Simulation summary

r2SCAN meta-GGA gives V$_4$Co$_5$Pd (Cm, monoclinic) (remark: doubtful: it includes the strain energy of another functional's geometry) a formation energy per atom of -0.01 eV/atom. DFT (PBEsol) predicts that Cd$_2$Hg$_4$Zn$_6$Te$_9$Se$_3$ (Fmm2, orthorhombic) has a formation energy per atom of -0.34 eV/atom.